Computed values

bare W(110) surface, reaction Mo(NMe2)4 → C8H23MoN4* + H* (by C-H scission; Mo(NMe2)4 = tetrakis(dimethylamido)molybdenum) at a full inhibitor layer of aniline (bound by aniline → C6H6N* + ½ H2; 2.0 per nm²), cell footprint 1.48 nm²
functional: optB88-vdW//r2SCAN+rVV10
remark: not checked against measurements; an unconfirmed saddle
ΔE_TS (vs. separated reactants): -0.38 eV
ΔE‡ (from the adsorbed state): 0.69 eV
inhibitor-induced shift in transition-state energy (inhibited minus uninhibited surface, each at its best site): 3.26 eV

amorphous SiO2 with 4.1 OH per nm², reaction O-H* + RuO4 → O-RuO3(OH)* at a full inhibitor layer of pivalic acid (bound by tBuCOOH + OH* → C5H9O2* + H2O; 2.8 per nm²), 1.45 nm² cell
functional: r2SCAN+rVV10
remark: not checked against measurements; one patch of a glass that a learned potential made; the slab has a lower form
ΔE_TS (vs. separated reactants): 0.97 eV
ΔE‡ (from the adsorbed state): 1.55 eV
inhibitor-induced shift in transition-state energy (inhibited minus uninhibited surface, each at its best site): 0.34 eV
reaction energy with the products still adsorbed, referenced to the separated reactants: 0.68 eV

wurtzite CoO(0001) with 5.7 bridging OH per nm² (a model of cobalt's native oxide), reaction Ru(EtCp)2 → C14H17Ru* + H* (by C-H scission; Ru(EtCp)2 = bis(ethylcyclopentadienyl)ruthenium) at a full inhibitor layer of acetic acid (bound by AcOH + OH* → C2H3O2* + H2O; 5.7 per nm²), 1.40 nm² cell
functional: HSE06-D3(BJ)//r2SCAN+rVV10
remark: not checked against measurements; a higher saddle may lie on the way
ΔE_TS (vs. separated reactants): 2.29 eV
ΔE‡ (from the adsorbed state): 2.93 eV
inhibitor-induced shift in transition-state energy (inhibited minus uninhibited surface, each at its best site): 2.15 eV

bare Cu(111), reaction [C4H9S]* + Hf(NMe2)4 → NMe2* + [C4H9S]Hf(NMe2)3* (Hf(NMe2)4 = tetrakis(dimethylamido)hafnium) at a full inhibitor layer of diethyl sulfide (bound by Et2S → C4H9S* + ½ H2; 2.7 per nm²), 1.48 nm² cell
functional: optB88-vdW//r2SCAN+rVV10
remark: not checked against measurements
ΔE_TS (vs. separated reactants): 1.08 eV
ΔE‡ (from the adsorbed state): 2.01 eV
reaction energy with the products still adsorbed, referenced to the separated reactants: 0.62 eV

Si-rich hydrogenated amorphous silicon nitride (a-SiN:H, 13 at.% H, Si₅₂N₅₆H₁₆ supercell), reaction Si-N + H2O → Si-OH + H-N of one molecule with one Si-N bond, at one 1.73 Å bond picked as typical, with the attacked Si bonded to 1 H, 2 N and 1 Si, and the leaving N to 3 Si at angles of 108° and 127° to the bond
functional: r2SCAN on r2SCAN+rVV10 geometries
remark: barely checked against measurements; the glass is a bond-switching model; probably about 0.2 eV too low, to judge by coupled cluster on molecules; the attacked bond doesn't fully break
E(TS) − E(free molecule) − E(empty glass): 1.53 eV

amorphous Si3N4 with 4.3 NH2 and 4.3 NH per nm², reaction Mo(CO)6 → Mo(CO)5* + CO at a full inhibitor layer of pivalic acid (bound by tBuCOOH + NH2* → C5H9O2* + NH3; 3.4 per nm²), 1.16 nm² cell
functional: optB88-vdW//r2SCAN+rVV10
remark: not checked against measurements; from a constrained structure, not a true saddle; its edge-sharing tetrahedra may be unusually reactive; one patch of a glass that a learned potential made; the slab has a lower form
ΔE_TS (vs. separated reactants): 5.53 eV
ΔE‡ (from the adsorbed state): 6.03 eV
inhibitor-induced shift in transition-state energy (inhibited minus uninhibited surface, each at its best site): 5.10 eV

OH-terminated amorphous Al₂O₃ (7.2 OH nm⁻²), reaction O-H* + MoCl5 → O-MoCl4* + HCl at a full inhibitor layer of methanethiol (bound by MeSH + OH* → CH3S* + H2O; 4.5 per nm²), cell footprint 1.11 nm²
functional: optB88-vdW//r2SCAN+rVV10
remark: not checked against measurements; one patch of a glass that a learned potential made; the slab has a lower form
ΔE_TS (vs. separated reactants): 0.50 eV
ΔE‡ (from the adsorbed state): 2.14 eV
inhibitor-induced shift in transition-state energy (inhibited minus uninhibited surface, each at its best site): 1.73 eV
reaction energy with the products still adsorbed, referenced to the separated reactants: -0.87 eV
energy of the separated products relative to the separated reactants: -0.46 eV

hydroxylated monoclinic ZrO2(-111), with 4.5 bridging OH per nm², reaction O-H* + MoO2Cl2 → O-MoO2Cl* + HCl at a full inhibitor layer of acetic acid (bound by AcOH + OH* → C2H3O2* + H2O; 4.5 per nm²), less one molecule per cell,, 1.33 nm² cell
functional: r2SCAN+rVV10
remark: not checked against measurements
ΔE_TS (vs. separated reactants): -0.81 eV
ΔE‡ (from the adsorbed state): 1.33 eV
inhibitor-induced shift in transition-state energy (inhibited minus uninhibited surface, each at its best site): 1.37 eV
energy of the separated products relative to the separated reactants: -0.84 eV

bare TiN(100), reaction MoOCl4 → MoOCl3* + Cl*, 1.16 nm² cell
functional: r2SCAN+rVV10
remark: this method missed its lab check on barriers; other bonds change too
ΔE_TS (vs. separated reactants): -5.46 eV

OH-terminated amorphous HfO₂ (6.7 OH nm⁻²), reaction O-[C4H12NSi]* + Hf(OtBu)4 → O-Hf(OtBu)3* + [C4H12NSi]OtBu (Hf(OtBu)4 = tetrakis(tert-butoxo)hafnium) at a full inhibitor layer of bis(dimethylamino)dimethylsilane (bound by SiMe2(NMe2)2 + H* → SiC4H12N* + C2H7N; 1.7 per nm²), less one molecule per cell,, cell footprint 1.19 nm²
functional: HSE06-D3(BJ)//r2SCAN+rVV10
remark: not checked against measurements; from a constrained structure, not a true saddle; one patch of a glass that a learned potential made
ΔE_TS (vs. separated reactants): -0.08 eV

bare Ru(0001) surface, reaction [C4H10O3P]H* + Hf(NEtMe)4 → [C4H10O3P]Hf(NEtMe)3* + HNEtMe (Hf(NEtMe)4 = tetrakis(ethylmethylamido)hafnium) at a full inhibitor layer of butylphosphonic acid (bound by BuPO3H2 → PC4H10O3* + ½ H2; 5.7 per nm²), less one molecule per cell,, cell footprint 1.57 nm²
functional: rev-vdW-DF2//r2SCAN+rVV10
remark: not checked against measurements; a higher saddle may lie on the way; from a constrained structure, not a true saddle; the reference layer relaxed to a lower form
ΔE_TS (vs. separated reactants): 1.75 eV
ΔE‡ (from the adsorbed state): 2.36 eV

bare Mo(110) surface, reaction MoO2Cl2 → MoO2Cl* + Cl* at a full inhibitor layer of C6H6 (bound by C6H6 → C6H5* + ½ H2; 2.6 per nm²), cell footprint 1.54 nm²
functional: optB88-vdW//r2SCAN+rVV10
remark: not checked against measurements; from a constrained structure, not a true saddle; the inhibitors move aside, over an unknown barrier; the top may be a constrained point on the way into the layer
ΔE_TS (vs. separated reactants): -0.93 eV

OH-terminated amorphous TiO₂ (4.1 OH nm⁻²), reaction [C6H6N]* + TiCl4 → Cl* + [C6H6N]TiCl3 at a full inhibitor layer of aniline (bound by aniline + OH* → C6H6N* + H2O; 2.7 per nm²), less one molecule per cell,, cell footprint 1.46 nm²
functional: optB88-vdW//r2SCAN+rVV10
remark: not checked against measurements; from a constrained structure, not a true saddle; one patch of a glass that a learned potential made; the products lie above the transition state
ΔE_TS (vs. separated reactants): -0.87 eV

hydrogenated amorphous silicon carbonitride (a-SiCN:H, 39 at.% H, Si₃₆N₂₂C₂₈H₅₄ cell), reaction Si-N + HF → Si-F + H-N of one molecule with one Si-N bond, at one 1.77 Å bond picked for a low transition state, with the attacked Si bonded to 1 H and 3 N, and the leaving N to 1 H and 2 Si at angles of 114° and 126° to the bond
functional: rev-vdW-DF2 on r2SCAN+rVV10 geometries
remark: barely checked against measurements; the glass is a bond-switching model; probably about 0.2 eV too low, to judge by coupled cluster on molecules; the highest of 2 saddles
E(TS) − E(free molecule) − E(empty glass): -0.33 eV
ΔE‡ relative to the molecule's lowest minimum beside the bond: 0.36 eV

OH-terminated amorphous Ta₂O₅ (4.7 OH nm⁻²), reaction O-H* + Ru(EtCp)2 → O-Ru(EtCp)* + EtCpH (Ru(EtCp)2 = bis(ethylcyclopentadienyl)ruthenium) at a full inhibitor layer of trimethoxy(propyl)silane (bound by Si(nPr)(OMe)3 + H* → SiC5H13O2* + CH4O; 1.6 per nm²), less one molecule per cell,, cell footprint 1.27 nm²
functional: optB88-vdW//r2SCAN+rVV10
remark: not checked against measurements; from a constrained structure, not a true saddle; one patch of a glass that a learned potential made; the slab has a lower form
ΔE_TS (vs. separated reactants): -0.41 eV
ΔE‡ (from the adsorbed state): 0.93 eV
inhibitor-induced shift in transition-state energy (inhibited minus uninhibited surface, each at its best site): -0.25 eV

hydrogenated amorphous silicon carbide (SiC:H) with 42% H (modelled as Si40C44H60), reaction Si-CH3 + HCl → Si-Cl + CH4 of one molecule with one Si-CH3 bond, at one 1.87 Å bond picked for a low transition state, with the attacked Si bonded to 1 H and 3 C, and the leaving C to 3 H and 1 Si at angles of 107°, 112° and 114° to the bond
functional: r2SCAN+rVV10
remark: barely checked against measurements; the glass is a bond-switching model; probably about 0.2 eV too low, to judge by coupled cluster on molecules
E(TS) − E(free molecule) − E(empty glass): 0.90 eV
ΔE‡ relative to the molecule's lowest minimum beside the bond: 0.97 eV

bare Co(0001) surface, reaction Mo(C6H6)2 → C12H11Mo* + H* (by C-H scission), cell footprint 0.84 nm²
functional: rev-vdW-DF2//r2SCAN+rVV10
remark: r2SCAN+rVV10 missed its lab check on barriers; a higher saddle may lie on the way; a structure isn't fully relaxed; crowded by its periodic images
ΔE_TS (vs. separated reactants): -1.26 eV

fluorosilicate glass (SiOF) with 7% F (modelled as Si36F8O68), reaction Si-O + HCl → Si-Cl + H-O of one molecule with one Si-O bond, at one 1.63 Å bond picked for a low transition state, with the attacked Si bonded to 4 O, and the leaving O to 2 Si at an angle of 132° to the bond
functional: rev-vdW-DF2 on r2SCAN+rVV10 geometries
remark: barely checked against measurements; the glass is a bond-switching model; probably about 0.2 eV too low, to judge by coupled cluster on molecules; the highest of 2 saddles
E(TS) − E(free molecule) − E(empty glass): 0.83 eV
ΔE‡ relative to the molecule's lowest minimum beside the bond: 1.26 eV

hydrogenated amorphous silicon carbonitride (a-SiCN:H, 21 at.% H, Si₄₆N₃₂C₂₆H₂₈ cell), reaction Si-H + NH3 → Si-NH2 + H2 of one molecule with one Si-H bond, at one 1.49 Å bond picked for a low product, with the attacked Si bonded to 1 H, 2 N and 1 C, and the leaving H to 1 Si
functional: r2SCAN+rVV10
remark: barely checked against measurements; the glass is a bond-switching model; this glass's gap and easiest reactions may be those of defects; probably about 0.2 eV too low, to judge by coupled cluster on molecules
E(TS) − E(free molecule) − E(empty glass): 0.92 eV
ΔE‡ relative to the molecule's lowest minimum beside the bond: 1.33 eV

amorphous SiBCN (hydrogen content 8 at.%, cell composition Si₂₈B₂₄N₅₄C₈H₁₀), reaction Si-C + H2 → Si-H + H-C of one molecule with one Si-C bond, for one representative 1.9 Å Si–C bond, attacked Si coordinated by 2 N and 2 C, leaving C by 2 B and 2 Si, at 95°, 115° and 130° to the breaking bond
functional: r2SCAN on r2SCAN+rVV10 geometries
remark: barely checked against measurements; the glass is a bond-switching model; other bonds change too; this glass's gap and easiest reactions may be those of defects; probably about 0.2 eV too low, to judge by coupled cluster on molecules
E(TS) − E(free molecule) − E(empty glass): 3.05 eV
ΔE‡ relative to the molecule's lowest minimum beside the bond: 0.84 eV

OH-covered Cu₂O(100) (5.6 bridging OH per nm²), a model for native Cu oxide, reaction O-H* + Hf(NMe2)4 → O-Hf(NMe2)3* + HNMe2 (Hf(NMe2)4 = tetrakis(dimethylamido)hafnium) at a full inhibitor layer of butylphosphonic acid (bound by BuPO3H2 + OH* → PC4H10O3* + H2O; 5.6 per nm²), less one molecule per cell,, cell footprint 1.43 nm²
functional: optB88-vdW//r2SCAN+rVV10
remark: not checked against measurements; a surface atom is drawn up, over an unknown barrier; from a constrained structure, not a true saddle; the reference layer relaxed to a lower form
ΔE_TS (vs. separated reactants): 6.58 eV
ΔE‡ (from the adsorbed state): 7.58 eV

GaAs(110), with one OH on each top Ga and one H on each top As, etch step *Ga + *AsH2 + HCl(g) → *Ga-Cl + AsH3(g) (HCl turning AsH2 into AsH3; once the site has reacted with 1 HCl), simulation cell with a 1.35 nm² cross-section parallel to the surface
functional: r2SCAN+rVV10
remark: not checked against measurements; a barrierless path may exist; a higher saddle may lie on the way; a lower path may exist; a surface atom is also pulled from its site; the saddle covers only a later part of the step; the surface is metastable, as it has a lower form
apparent activation barrier relative to the separated reactants: 0.14 eV

bare (001) face of TiSi₂ in the C54 structure (Strukturbericht notation), reaction MoCp2H2 → C10H11Mo* + H* (by C-H scission, with further changes of bonds; MoCp2H2 = bis(cyclopentadienyl)dihydridomolybdenum), cell footprint 1.57 nm²
functional: rev-vdW-DF2//r2SCAN+rVV10
remark: r2SCAN+rVV10 missed its lab check on barriers; a higher saddle may lie on the way; the slab has a lower form
ΔE_TS (vs. separated reactants): -1.67 eV

CH₂-bridged OSG (SiCOH) with CH₂ at 25% of the bridging sites (modeled as Si₃₂C₁₆O₄₈H₃₂), reaction Si-C + HF → Si-F + H-C of one molecule with one Si-C bond, scission of one 1.87 Å bond chosen for its low-energy product, with 2 O and 2 C around the attacked silicon and 2 H and 2 Si around the leaving carbon, whose other bonds lie 107°, 111° and 116° from it
functional: r2SCAN on r2SCAN+rVV10 geometries
remark: barely checked against measurements; the glass is a bond-switching model; probably about 0.2 eV too low, to judge by coupled cluster on molecules
E(TS) − E(free molecule) − E(empty glass): 1.35 eV
ΔE‡ relative to the molecule's lowest minimum beside the bond: 1.76 eV